DFT results

ZnMoN$_{2}$ (P6$_{3}$/mmc)
functional: DFT-HSE06
heat of formation: -0.30 eV atom⁻¹

SrPb$_{2}$F$_{6}$ (I4/mmm)
functional: DFT-r2SCAN
static dielectric constant: 19.9

tellurium monoiodide (TeI) (R$\bar{3}$m)
functional: r2SCAN with spin-orbit coupling
E$_{inv}$ (r2SCAN, negative for inverted bands): -0.46 eV

Zr3TiGe2O12 (C2)
functional: PBE0
calculated VBM–CBM gap: 5.89 eV